Relaxed structures from a DFT study of Mo substituting for Si at the (011) twin boundary in MnP-type NiSi

They can include metastable forms and reference structures, such as a clean host or a free molecule. Learned potentials proposed many of the starting structures, and made any amorphous part.

A periodic cell (MoNi80Si79), relaxed in r2SCAN with the first 24 atoms held:
160
Lattice="5.111 6.4961 0 -5.111 6.4961 0 0 0 28.746" pbc="T T T"
Ni 1.278 2.086 0
Ni -1.278 2.733 0
Ni -1.278 5.334 0
Ni 3.833 5.334 0
Ni -3.833 5.981 0
Ni 1.278 5.981 0
Ni 1.278 8.582 0
Ni -1.278 9.229 0
Si -0.401 0.762 0.951
Si 0.401 4.01 0.951
Si -0.401 7.258 0.951
Si 0.401 10.507 0.951
Si -2.846 5.54 1.96
Si 2.265 5.54 1.96
Si -2.265 8.788 1.96
Si 2.846 8.788 1.96
Si -0.291 2.292 26.787
Si 0.291 5.54 26.787
Si -0.291 8.788 26.787
Si 0.291 12.036 26.787
Si -2.956 4.011 27.796
Si 2.155 4.01 27.796
Si -2.155 7.258 27.796
Si 2.956 7.258 27.796
Ni -1.218 4.216 2.682
Ni -3.895 7.464 2.682
Ni 1.216 7.463 2.685
Ni -1.219 10.712 2.681
Ni 1.313 3.669 3.067
Ni -1.317 6.916 3.071
Ni 3.791 6.916 3.066
Ni 1.316 10.166 3.07
Si -0.351 2.35 3.84
Si 0.346 5.598 3.845
Si -0.348 8.849 3.838
Si 0.34 12.095 3.838
Si -2.184 4.011 4.787
Si 2.917 4.01 4.786
Si -2.933 7.254 4.788
Si 2.187 7.262 4.789
Ni 1.228 2.716 5.58
Ni -1.247 5.955 5.582
Ni 3.863 5.958 5.588
Ni 1.24 9.216 5.584
Ni -1.321 2.137 5.926
Ni -3.808 5.37 5.915
Ni 1.315 5.377 5.931
Ni -1.33 8.622 5.907
Si 0.353 0.831 6.684
Si -0.362 4.081 6.729
Si 0.358 7.334 6.683
Si -0.384 10.558 6.7
Si -2.223 5.72 7.658
Si 2.934 5.706 7.675
Si -2.944 8.97 7.659
Si 2.205 8.972 7.664
Ni -1.256 7.689 8.403
Ni 3.879 7.663 8.445
Ni 1.206 10.893 8.415
Ni 1.258 4.41 8.472
Ni 1.345 7.094 8.743
Ni -1.316 3.841 8.807
Ni -3.835 7.089 8.759
Ni -1.338 10.315 8.802
Si -0.331 5.812 9.457
Si 0.34 8.995 9.583
Si -0.372 12.259 9.593
Si 0.374 2.54 9.656
Si -3.02 4.082 10.506
Si 2.924 7.439 10.527
Si -2.31 7.461 10.471
Si 2.174 4.151 10.631
Ni 1.283 6.125 11.21
Ni -1.241 2.872 11.325
Ni -1.486 5.505 11.3
Ni -3.917 6.078 11.321
Ni -1.242 9.28 11.319
Ni 3.809 5.548 11.711
Ni 1.292 8.741 11.706
Ni 1.359 2.335 11.788
Si -0.306 1.012 12.378
Si -0.309 7.271 12.352
Si 0.293 10.671 12.446
Mo -0.112 4.565 12.902
Si -2.755 5.496 13.349
Si 2.157 5.554 13.373
Si -2.042 8.808 13.428
Si 2.99 8.99 13.448
Ni -3.785 7.469 14.179
Ni 3.835 6.865 14.297
Ni 1.454 3.507 14.44
Ni -1.191 6.839 14.403
Ni 1.343 7.528 14.419
Ni 1.264 10.152 14.393
Ni -1.212 10.765 14.4
Ni -1.401 4.206 14.912
Si -0.283 2.258 15.274
Si 0.44 12.146 15.287
Si 0.439 5.549 15.36
Si -0.351 8.83 15.372
Si -2.25 7.33 16.32
Si 2.848 7.332 16.288
Si 2.337 4.082 16.372
Si -2.999 4.115 16.481
Ni 1.258 2.18 17.091
Ni -1.231 5.418 17.143
Ni 3.921 5.448 17.082
Ni 1.228 8.636 17.147
Ni -1.292 2.757 17.336
Ni -3.807 6.011 17.468
Ni 1.344 5.963 17.453
Ni -1.289 9.206 17.491
Si -0.354 0.852 18.21
Si 0.365 4.045 18.222
Si -0.344 7.265 18.244
Si 0.336 10.561 18.27
Si -2.202 5.695 19.202
Si 2.947 5.689 19.173
Si -2.917 8.932 19.192
Si 2.232 8.938 19.178
Ni -1.229 3.755 19.967
Ni -3.876 6.994 19.987
Ni 1.263 6.992 19.97
Ni -1.235 10.234 19.995
Ni 1.327 4.333 20.309
Ni -1.309 7.583 20.317
Ni 3.805 7.577 20.309
Ni 1.324 10.821 20.338
Si 0.364 2.393 21.085
Si -0.347 5.643 21.084
Si 0.375 8.872 21.09
Si -0.359 12.129 21.095
Si -2.176 4.026 22.057
Si 2.923 4.024 22.065
Si -2.916 7.274 22.058
Si 2.205 7.271 22.054
Ni -1.231 2.076 22.835
Ni -3.864 5.325 22.83
Ni 1.245 5.329 22.831
Ni -1.234 8.571 22.829
Ni 1.315 2.668 23.165
Ni -1.306 5.916 23.163
Ni 3.801 5.913 23.171
Ni 1.323 9.162 23.163
Si 0.375 0.718 23.963
Si -0.365 3.969 23.964
Si 0.376 7.217 23.959
Si -0.362 10.459 23.961
Si -2.897 5.584 24.91
Si 2.212 5.585 24.913
Si -2.209 8.833 24.909
Si 2.904 8.833 24.911
Ni 1.241 3.657 25.678
Ni -1.237 6.907 25.676
Ni 3.873 6.906 25.679
Ni 1.243 10.153 25.679
Ni -1.335 4.208 26.065
Ni -3.772 7.456 26.064
Ni 1.338 7.456 26.063
Ni -1.334 10.704 26.06

A periodic cell (MoNi80Si79), relaxed in r2SCAN with the first 24 atoms held:
160
Lattice="5.111 6.4961 0 -5.111 6.4961 0 0 0 28.746" pbc="T T T"
Ni 1.278 2.086 0
Ni -1.278 2.733 0
Ni -1.278 5.334 0
Ni 3.833 5.334 0
Ni -3.833 5.981 0
Ni 1.278 5.981 0
Ni 1.278 8.582 0
Ni -1.278 9.229 0
Si -0.401 0.762 0.951
Si 0.401 4.01 0.951
Si -0.401 7.258 0.951
Si 0.401 10.507 0.951
Si -2.846 5.54 1.96
Si 2.265 5.54 1.96
Si -2.265 8.788 1.96
Si 2.846 8.788 1.96
Si -0.291 2.292 26.787
Si 0.291 5.54 26.787
Si -0.291 8.788 26.787
Si 0.291 12.036 26.787
Si -2.956 4.011 27.796
Si 2.155 4.01 27.796
Si -2.155 7.258 27.796
Si 2.956 7.258 27.796
Ni -1.219 4.206 2.677
Ni -3.895 7.453 2.674
Ni 1.217 7.453 2.68
Ni -1.223 10.702 2.68
Ni 1.313 3.652 3.062
Ni -1.318 6.9 3.064
Ni 3.792 6.901 3.065
Ni 1.31 10.146 3.061
Si -0.347 2.33 3.824
Si 0.343 5.578 3.83
Si -0.357 8.829 3.824
Si 0.339 12.074 3.821
Si -2.189 3.943 4.771
Si 2.91 3.951 4.78
Si -2.936 7.193 4.772
Si 2.185 7.195 4.777
Ni 1.233 9.143 5.547
Ni 1.231 2.643 5.569
Ni -1.254 5.891 5.559
Ni 3.861 5.891 5.575
Ni -1.317 2.057 5.899
Ni -3.806 5.296 5.89
Ni 1.306 5.308 5.915
Ni -1.341 8.556 5.9
Si 0.339 7.259 6.649
Si 0.361 0.747 6.675
Si -0.358 3.998 6.683
Si -0.37 10.487 6.668
Si -2.226 5.593 7.619
Si 2.184 8.827 7.619
Si 2.91 5.576 7.651
Si -2.955 8.86 7.656
Ni -1.278 7.542 8.395
Ni 3.87 7.52 8.394
Ni 1.228 10.775 8.398
Ni 1.222 4.296 8.483
Ni -1.344 3.68 8.725
Ni 1.297 6.947 8.686
Ni -1.323 10.177 8.744
Ni -3.812 6.951 8.76
Si -0.457 5.651 9.454
Si 0.363 8.876 9.491
Si -0.358 12.119 9.533
Si 0.307 2.374 9.578
Si 2.213 3.912 10.525
Si -2.932 3.963 10.496
Si -2.23 7.229 10.511
Si 2.94 7.197 10.487
Ni 1.193 5.849 10.98
Ni -1.265 2.658 11.35
Ni -3.898 5.902 11.296
Ni -1.211 9.156 11.267
Ni 1.364 8.518 11.519
Ni -1.36 5.326 11.58
Ni 3.779 5.303 11.578
Ni 1.278 2.052 11.658
Si 0.351 4.034 12.336
Si -0.342 7.278 12.28
Si 0.329 10.503 12.408
Si -0.4 0.718 12.462
Si -2.916 5.677 13.393
Mo 1.7 6.075 13.353
Si 2.724 8.765 13.446
Si -2.148 8.935 13.384
Ni -1.242 4.288 14.14
Ni -3.823 7.607 14.304
Ni -1.33 10.911 14.285
Ni 1.278 3.688 14.389
Ni -1.175 6.99 14.354
Ni 1.284 10.287 14.438
Ni 3.81 6.967 14.505
Ni 1.309 7.738 15.017
Si -0.403 2.469 15.308
Si 0.428 12.224 15.339
Si 0.33 5.605 15.404
Si -0.444 9.06 15.372
Si 2.348 4.275 16.258
Si -2.253 7.466 16.295
Si -2.809 4.239 16.358
Si 2.954 7.558 16.52
Ni 1.263 2.364 17.038
Ni 3.931 5.598 17.104
Ni -1.213 5.574 17.154
Ni 1.222 8.861 17.199
Ni 1.325 6.155 17.438
Ni -1.27 2.914 17.5
Ni -3.763 6.138 17.468
Ni -1.319 9.389 17.468
Si 0.402 4.219 18.224
Si -0.272 0.988 18.259
Si -0.352 7.461 18.255
Si 0.363 10.711 18.258
Si -2.175 5.82 19.221
Si 2.929 5.826 19.177
Si -2.915 9.061 19.168
Si 2.203 9.084 19.231
Ni -1.212 3.87 19.995
Ni -3.854 7.116 20.003
Ni 1.256 7.122 19.988
Ni -1.236 10.369 19.98
Ni 1.336 4.455 20.311
Ni -1.31 7.709 20.337
Ni 3.818 7.704 20.323
Ni 1.328 10.962 20.345
Si 0.389 2.509 21.099
Si -0.345 5.757 21.099
Si 0.371 9.008 21.104
Si -0.361 12.249 21.101
Si -2.179 4.105 22.068
Si 2.924 4.098 22.058
Si -2.908 7.35 22.077
Si 2.204 7.355 22.062
Ni -1.225 2.156 22.831
Ni -3.866 5.397 22.838
Ni 1.248 5.402 22.832
Ni -1.228 8.65 22.84
Ni 1.325 2.736 23.183
Ni -1.303 5.984 23.18
Ni 3.8 5.984 23.175
Ni 1.324 9.232 23.182
Si 0.374 0.782 23.971
Si -0.361 4.032 23.973
Si 0.379 7.28 23.971
Si -0.366 10.528 23.97
Si -2.898 5.604 24.915
Si 2.213 5.604 24.914
Si -2.203 8.854 24.916
Si 2.909 8.853 24.912
Ni 1.242 3.673 25.685
Ni -1.235 6.921 25.683
Ni 3.875 6.921 25.684
Ni 1.242 10.169 25.683
Ni -1.337 4.218 26.074
Ni -3.77 7.467 26.072
Ni 1.342 7.467 26.073
Ni -1.337 10.716 26.073

A periodic cell (MoNi80Si79), relaxed in r2SCAN with the first 24 atoms held:
160
Lattice="5.111 6.4961 0 -5.111 6.4961 0 0 0 28.746" pbc="T T T"
Ni 1.278 2.086 0
Ni -1.278 2.733 0
Ni -1.278 5.334 0
Ni 3.833 5.334 0
Ni -3.833 5.981 0
Ni 1.278 5.981 0
Ni 1.278 8.582 0
Ni -1.278 9.229 0
Si -0.401 0.762 0.951
Si 0.401 4.01 0.951
Si -0.401 7.258 0.951
Si 0.401 10.507 0.951
Si -2.846 5.54 1.96
Si 2.265 5.54 1.96
Si -2.265 8.788 1.96
Si 2.846 8.788 1.96
Si -0.291 2.292 26.787
Si 0.291 5.54 26.787
Si -0.291 8.788 26.787
Si 0.291 12.036 26.787
Si -2.956 4.011 27.796
Si 2.155 4.01 27.796
Si -2.155 7.258 27.796
Si 2.956 7.258 27.796
Ni -1.223 4.203 2.688
Ni -3.895 7.453 2.685
Ni 1.219 7.452 2.677
Ni -1.221 10.702 2.679
Ni 1.31 3.654 3.071
Ni -1.322 6.904 3.072
Ni 3.795 6.903 3.067
Ni 1.315 10.149 3.064
Si -0.348 2.329 3.848
Si 0.339 5.583 3.831
Si -0.343 8.828 3.822
Si 0.339 12.074 3.832
Si -2.197 3.95 4.789
Si 2.924 3.947 4.781
Si -2.946 7.194 4.789
Si 2.193 7.201 4.781
Ni 1.241 2.644 5.592
Ni -1.256 5.902 5.583
Ni 3.87 5.897 5.583
Ni 1.233 9.14 5.578
Ni -1.32 2.061 5.933
Ni -3.815 5.303 5.913
Ni 1.324 5.306 5.896
Ni -1.32 8.542 5.886
Si 0.356 0.752 6.73
Si -0.363 4.013 6.665
Si 0.367 7.242 6.66
Si -0.387 10.488 6.678
Si -2.237 5.597 7.652
Si 2.931 5.605 7.659
Si -2.906 8.834 7.657
Si 2.157 8.831 7.662
Ni 1.249 4.286 8.389
Ni -1.225 7.507 8.372
Ni 1.194 10.793 8.411
Ni 3.856 7.554 8.464
Ni -1.345 3.702 8.701
Ni 1.299 6.914 8.743
Ni -3.81 6.993 8.828
Ni -1.327 10.207 8.769
Si 0.347 8.867 9.549
Si 0.334 2.466 9.584
Si -0.337 5.565 9.568
Si -0.397 12.16 9.613
Si 2.231 4.004 10.531
Si -3.004 4.059 10.466
Si -2.039 7.135 10.457
Si 2.799 7.256 10.514
Ni -1.438 2.714 11.117
Ni -3.866 5.946 11.282
Ni 1.211 5.878 11.317
Ni -1.171 9.185 11.287
Ni -3.528 8.42 11.407
Ni -1.324 5.312 11.668
Ni 3.767 5.52 11.745
Ni 1.278 8.687 11.687
Si -0.255 0.999 12.308
Si -0.285 7.283 12.446
Si 0.269 10.627 12.422
Mo 0.384 3.647 12.479
Si 3.019 9.133 13.326
Si -2.924 5.742 13.407
Si 2.094 5.725 13.438
Si -2.182 9.015 13.383
Ni -3.876 7.716 14.243
Ni 3.827 7.048 14.288
Ni -1.249 10.937 14.341
Ni -1.298 7.061 14.42
Ni 1.319 7.72 14.364
Ni 1.277 10.3 14.391
Ni -1.315 4.479 14.541
Ni 1.364 3.836 14.578
Si -0.379 2.508 15.266
Si -0.411 9.029 15.322
Si 0.39 12.305 15.297
Si 0.425 5.815 15.352
Si 2.859 7.51 16.279
Si -2.285 7.554 16.346
Si -2.879 4.304 16.353
Si 2.31 4.302 16.464
Ni -1.215 5.625 17.041
Ni 1.239 8.855 17.041
Ni 1.215 2.382 17.083
Ni 3.93 5.631 17.103
Ni -1.307 2.917 17.39
Ni -3.797 6.169 17.444
Ni 1.341 6.178 17.481
Ni -1.284 9.4 17.483
Si -0.341 1.009 18.221
Si 0.337 4.246 18.228
Si -0.33 7.471 18.224
Si 0.371 10.723 18.231
Si 2.21 9.059 19.144
Si -2.183 5.82 19.153
Si 2.946 5.827 19.192
Si -2.921 9.078 19.173
Ni -1.236 3.872 19.964
Ni -3.862 7.118 19.966
Ni 1.252 7.118 19.971
Ni -1.226 10.363 19.982
Ni 1.321 4.458 20.315
Ni -1.31 7.703 20.296
Ni 3.804 7.708 20.309
Ni 1.333 10.942 20.308
Si 0.371 2.506 21.081
Si -0.363 5.757 21.082
Si 0.379 8.994 21.081
Si -0.35 12.249 21.088
Si -2.184 4.096 22.048
Si -2.911 7.347 22.043
Si 2.202 7.346 22.049
Si 2.927 4.103 22.054
Ni -1.23 2.148 22.826
Ni -3.865 5.398 22.821
Ni 1.242 5.399 22.822
Ni -1.232 8.646 22.817
Ni 1.32 2.733 23.162
Ni -1.312 5.98 23.164
Ni 3.803 5.98 23.17
Ni 1.321 9.228 23.166
Si 0.376 0.781 23.962
Si -0.366 4.028 23.961
Si 0.372 7.277 23.959
Si -0.363 10.524 23.962
Si -2.9 5.603 24.906
Si 2.21 5.604 24.906
Si -2.206 8.851 24.902
Si 2.906 8.852 24.906
Ni 1.241 3.672 25.678
Ni -1.237 6.921 25.679
Ni 3.874 6.921 25.68
Ni 1.241 10.168 25.68
Ni -1.337 4.219 26.066
Ni -3.77 7.466 26.067
Ni 1.339 7.466 26.064
Ni -1.337 10.714 26.065

A slab (MoNi80Si79), relaxed in r2SCAN with the first 24 atoms held:
160
Lattice="5.111 6.4961 0 -5.111 6.4961 0 0 0 40.47" pbc="T T F"
Si -0.293 2.347 19.711
Si 0.298 5.595 19.711
Si -0.293 8.843 19.711
Si 0.298 12.091 19.711
Si -2.95 4.055 20.719
Si 2.161 4.055 20.719
Si -2.156 7.303 20.719
Si 2.955 7.303 20.719
Ni 1.278 2.13 21.662
Ni -1.276 2.772 21.68
Ni -1.273 5.379 21.662
Ni 3.838 5.378 21.662
Ni -3.829 6.02 21.68
Ni 1.282 6.02 21.68
Ni 1.278 8.627 21.662
Ni -1.276 9.268 21.68
Si -0.399 0.802 22.62
Si 0.404 4.05 22.62
Si -0.399 7.298 22.62
Si 0.404 10.546 22.62
Si -2.842 5.568 23.636
Si 2.269 5.568 23.636
Si -2.263 8.816 23.636
Si 2.848 8.816 23.636
Si -2.957 5.708 6.5
Si 2.154 5.708 6.5
Si -2.151 8.957 6.5
Si 2.96 8.957 6.501
Ni 1.283 3.762 7.284
Ni -1.279 7.01 7.283
Ni 3.832 7.01 7.283
Ni 1.283 10.258 7.284
Ni -1.343 4.399 7.512
Ni -3.764 7.647 7.511
Ni 1.347 7.647 7.511
Ni -1.343 10.895 7.512
Si -0.347 2.461 8.209
Si 0.352 5.71 8.209
Si -0.347 8.958 8.209
Si 0.351 12.206 8.209
Si -2.886 4.224 9.259
Si 2.225 4.224 9.259
Si -2.221 7.471 9.259
Si 2.89 7.471 9.259
Ni 1.233 2.289 10.025
Ni -1.229 5.537 10.025
Ni 3.882 5.538 10.025
Ni 1.233 8.786 10.025
Ni -1.305 2.865 10.342
Ni -3.802 6.113 10.343
Ni 1.309 6.113 10.342
Ni -1.305 9.361 10.342
Si -0.356 0.928 11.127
Si 0.36 4.176 11.127
Si -0.356 7.424 11.127
Si 0.36 10.672 11.127
Si -2.198 5.816 12.091
Si 2.913 5.816 12.091
Si -2.909 9.063 12.091
Si 2.202 9.064 12.091
Ni -1.237 3.872 12.88
Ni -3.87 7.12 12.88
Ni 1.241 7.12 12.88
Ni -1.237 10.368 12.879
Ni 1.318 4.456 13.207
Ni -1.314 7.705 13.207
Ni 3.796 7.705 13.207
Ni 1.318 10.953 13.207
Si 0.364 2.512 13.996
Si -0.36 5.76 13.997
Si 0.364 9.008 13.997
Si -0.361 12.256 13.996
Si -2.194 4.12 14.96
Si 2.917 4.119 14.961
Si -2.913 7.367 14.961
Si 2.198 7.367 14.961
Ni -1.237 2.174 15.736
Ni -3.87 5.422 15.736
Ni 1.241 5.421 15.736
Ni -1.236 8.669 15.738
Ni 1.316 2.754 16.083
Ni -1.312 6.002 16.084
Ni 3.799 6.002 16.083
Ni 1.316 9.25 16.084
Si 0.368 0.807 16.875
Si -0.364 4.054 16.875
Si 0.369 7.302 16.875
Si -0.364 10.551 16.875
Si -2.904 5.649 17.824
Si 2.207 5.649 17.824
Si -2.204 8.897 17.824
Si 2.908 8.897 17.824
Ni 1.242 3.717 18.599
Ni -1.238 6.966 18.601
Ni 3.874 6.965 18.6
Ni 1.242 10.213 18.6
Ni -1.334 4.271 18.977
Ni -3.773 7.518 18.976
Ni 1.339 7.519 18.976
Ni -1.334 10.767 18.977
Ni -3.89 7.495 24.346
Ni -1.213 4.235 24.358
Ni 1.214 7.491 24.364
Ni -1.22 10.729 24.358
Ni 1.313 3.689 24.744
Ni -1.315 6.943 24.742
Ni 3.796 6.942 24.737
Ni 1.314 10.182 24.737
Si -0.336 2.36 25.528
Si 0.335 5.621 25.516
Si 0.355 12.126 25.489
Si -0.353 8.867 25.556
Si -2.166 4 26.463
Si 2.898 4.021 26.47
Si 2.179 7.247 26.461
Si -2.901 7.295 26.463
Ni 3.879 5.984 27.229
Ni 1.222 2.706 27.296
Ni -1.247 5.954 27.282
Ni 1.278 9.186 27.251
Ni -3.743 5.402 27.549
Ni -1.316 2.107 27.611
Ni 1.291 5.385 27.589
Ni -1.334 8.644 27.664
Si -0.271 10.601 28.203
Si 0.351 0.794 28.429
Si -0.384 4.061 28.396
Si 0.328 7.32 28.438
Si 2.897 5.658 29.317
Si -2.254 5.651 29.372
Si -2.997 8.859 29.396
Si 2.184 8.865 29.376
Ni 1.203 4.376 30.048
Ni -1.248 10.179 30.078
Ni 3.86 7.534 30.21
Ni -1.311 7.585 30.213
Ni 1.251 10.778 30.189
Ni -1.357 3.723 30.474
Ni -3.85 6.964 30.529
Ni 1.306 7.026 30.495
Si -0.381 5.695 31.138
Si 0.325 2.44 31.319
Si -0.436 11.978 31.253
Si 0.13 8.932 31.407
Mo -2.516 9.78 32.053
Si -2.931 3.745 32.282
Si 2.939 7.031 32.292
Si -2.22 7.106 32.445
Ni 1.289 5.653 32.736
Ni -3.934 5.674 32.918
Ni -1.23 2.452 33.037
Ni -1.238 5.041 33.085
Ni 1.302 8.297 33.229
Ni 3.75 5.052 33.31
Ni 1.162 1.636 33.431
Si 0.586 3.739 33.573
Ni -1.1 8.808 33.712
Si -0.21 6.785 33.992
Si 0.454 10.336 34.027
Si 4.614 6.936 34.101

A slab (MoNi80Si79), relaxed in r2SCAN with the first 24 atoms held:
160
Lattice="5.111 6.4961 0 -5.111 6.4961 0 0 0 40.47" pbc="T T F"
Si -0.293 2.347 19.711
Si 0.298 5.595 19.711
Si -0.293 8.843 19.711
Si 0.298 12.091 19.711
Si -2.95 4.055 20.719
Si 2.161 4.055 20.719
Si -2.156 7.303 20.719
Si 2.955 7.303 20.719
Ni 1.278 2.13 21.662
Ni -1.276 2.772 21.68
Ni -1.273 5.379 21.662
Ni 3.838 5.378 21.662
Ni -3.829 6.02 21.68
Ni 1.282 6.02 21.68
Ni 1.278 8.627 21.662
Ni -1.276 9.268 21.68
Si -0.399 0.802 22.62
Si 0.404 4.05 22.62
Si -0.399 7.298 22.62
Si 0.404 10.546 22.62
Si -2.842 5.568 23.636
Si 2.269 5.568 23.636
Si -2.263 8.816 23.636
Si 2.848 8.816 23.636
Si -2.957 5.703 6.501
Si 2.154 5.703 6.501
Si -2.151 8.952 6.502
Si 2.96 8.951 6.503
Ni 1.283 3.756 7.285
Ni -1.279 7.004 7.285
Ni 3.832 7.004 7.285
Ni 1.283 10.252 7.286
Ni -1.344 4.393 7.514
Ni -3.764 7.641 7.513
Ni 1.347 7.641 7.513
Ni -1.344 10.889 7.513
Si -0.348 2.456 8.21
Si 0.351 5.704 8.21
Si -0.348 8.952 8.21
Si 0.351 12.2 8.211
Si -2.886 4.219 9.261
Si 2.225 4.218 9.261
Si -2.222 7.466 9.26
Si 2.889 7.466 9.26
Ni 1.232 2.284 10.026
Ni -1.229 5.532 10.027
Ni 3.882 5.532 10.027
Ni 1.233 8.78 10.026
Ni -1.306 2.86 10.344
Ni -3.802 6.108 10.344
Ni 1.309 6.108 10.344
Ni -1.306 9.356 10.344
Si -0.356 0.923 11.129
Si 0.359 4.171 11.129
Si -0.356 7.419 11.129
Si 0.359 10.667 11.128
Si -2.198 5.812 12.092
Si 2.913 5.812 12.092
Si -2.91 9.06 12.092
Si 2.201 9.06 12.092
Ni -1.237 3.868 12.881
Ni -3.87 7.117 12.881
Ni 1.241 7.117 12.881
Ni -1.237 10.364 12.881
Ni 1.318 4.453 13.208
Ni -1.315 7.701 13.208
Ni 3.796 7.701 13.208
Ni 1.318 10.949 13.208
Si 0.364 2.509 13.998
Si -0.36 5.756 13.997
Si 0.364 9.005 13.998
Si -0.361 12.252 13.997
Si -2.195 4.117 14.961
Si 2.917 4.117 14.962
Si -2.913 7.365 14.962
Si 2.198 7.365 14.962
Ni -1.237 2.171 15.737
Ni -3.871 5.419 15.736
Ni 1.24 5.419 15.738
Ni -1.237 8.668 15.737
Ni 1.316 2.752 16.084
Ni -1.313 6 16.084
Ni 3.799 6 16.084
Ni 1.316 9.248 16.084
Si 0.368 0.805 16.876
Si -0.365 4.052 16.876
Si 0.368 7.301 16.875
Si -0.364 10.549 16.876
Si -2.903 5.648 17.824
Si 2.208 5.648 17.825
Si -2.203 8.897 17.825
Si 2.908 8.896 17.825
Ni 1.242 3.717 18.599
Ni -1.238 6.965 18.6
Ni 3.873 6.964 18.601
Ni 1.242 10.213 18.6
Ni -1.334 4.27 18.978
Ni -3.773 7.518 18.976
Ni 1.339 7.518 18.976
Ni -1.334 10.766 18.977
Ni -1.211 4.242 24.355
Ni -3.888 7.491 24.358
Ni 1.217 7.485 24.354
Ni -1.219 10.732 24.362
Ni 1.314 3.69 24.739
Ni -1.311 6.94 24.749
Ni 3.797 6.937 24.734
Ni 1.319 10.185 24.742
Si -0.347 2.37 25.511
Si 0.341 5.617 25.538
Si -0.348 8.867 25.532
Si 0.354 12.118 25.494
Si -2.168 4.025 26.463
Si 2.912 4 26.467
Si -2.914 7.273 26.473
Si 2.197 7.255 26.452
Ni 3.884 5.948 27.22
Ni 1.26 9.212 27.238
Ni 1.222 2.7 27.262
Ni -1.249 5.969 27.305
Ni -1.318 2.133 27.58
Ni -3.784 5.38 27.569
Ni 1.335 5.376 27.614
Ni -1.322 8.642 27.634
Si 0.315 0.787 28.401
Si -0.353 4.068 28.402
Si 0.392 7.337 28.351
Si -0.291 10.57 28.357
Si 3.013 5.657 29.33
Si -3.005 8.824 29.348
Si 2.192 8.981 29.346
Si -2.263 5.651 29.379
Ni -1.244 7.564 30.047
Ni 1.273 4.348 30.096
Ni 3.845 7.65 30.088
Ni -1.351 10.093 30.248
Ni 1.204 10.877 30.253
Ni 1.378 7.047 30.377
Ni -1.331 3.791 30.464
Ni -3.886 7.005 30.477
Si -0.32 5.738 31.116
Si 0.362 8.965 31.235
Si 0.261 2.44 31.286
Mo 4.181 5.495 31.768
Si 2.209 3.893 32.179
Si -2.119 7.29 32.211
Si 2.901 7.55 32.231
Si -2.838 4.03 32.367
Ni 1.329 5.968 32.699
Ni -3.801 5.98 32.77
Ni -1.148 9.218 32.918
Ni -1.134 5.336 33.139
Ni 1.281 2.037 33.212
Ni -1.127 2.77 33.225
Ni 1.291 8.71 33.305
Si 4.641 6.968 33.852
Si -0.273 7.242 33.893
Si 0.188 10.824 33.883
Si 0.666 4.152 34.07
Ni 3.129 4.974 34.062
